Computed values

## rhombohedral NaZnSeH (space group R-3m)
LDA results
conduction-band effective mass: 0.18 m0

## Mg6SeS2Te3 (space group P31m), +0.5% biaxial strain in the (0001) plane
r2SCAN results
conduction-band effective mass: 0.25 m0

## orthorhombic Al2STe2 (space group Imm2)
mBEEF results
conduction-band effective mass: 0.38 m0

## triclinic C4H20Cl6Ir2O6 (space group P-1), biaxially strained by -1.6% in the (001) plane
r2SCAN+D3(BJ) results
remark: doubtful
conduction-band effective mass: 4.08 m0

## thiourea (CH4N2S) phase VI, at 6 GPa
HSE06+D3 results
conduction-band effective mass: 1.49 m0

## monoclinic C5H5Cl3Ti (space group P2_1/m), at 1.5 GPa
HSE06+D3 results
remark: doubtful
conduction-band effective mass: 3.77 m0

## orthorhombic PbH3Br (space group Cmc2_1)
PBEsol+D3(BJ) results
conduction-band effective mass: 0.26 m0

## Sc2GeTe4 (space group Fd-3m)
PBEsol results
remark: doubtful
conduction-band effective mass: 0.48 m0

## cubic SnHg3S4 (space group P-43m)
LDA results
conduction-band effective mass: 0.27 m0

## C2H8N2 (space group P21/c)
r2SCAN+D3(BJ) results
conduction-band effective mass: 0.62 m0

## triclinic C20H16Cl4Cu4As4 (space group P-1)
r2SCAN+D3(BJ) results
remark: doubtful
conduction-band effective mass: 4.35 m0

## Li2MgSnS4 (space group I-4)
mBEEF results
conduction-band effective mass: 0.56 m0

## rhombohedral NaScPb2O6 (space group R3)
PBEsol results
conduction-band effective mass: 0.41 m0

## trigonal SrSbAsO6 (space group P-31c)
r2SCAN results
conduction-band effective mass: 0.43 m0

## ZnCdTe2 (space group P-4m2)
r2SCAN results
conduction-band effective mass: 0.10 m0

## triclinic C14H18Br2At2N2 (space group P-1), at 1.5 GPa
HSE06 results
remark: doubtful
conduction-band effective mass: 4.51 m0